Calculated properties

DFT (r2SCAN) gives the rocksalt lead selenide(001) surface (15.3-Å-thick slab) a calculated band gap of 0.91 eV. Measurements on bulk PbSe (halite, Fm-3m) find a band gap of 0.27 eV.